r2SCAN gives FeO3Rb (#62) a calculated lowest direct bandgap of 0.77 eV. r2SCAN predicts that PbThI6 (P-31c) has a calculated lowest direct bandgap of 3.44 eV.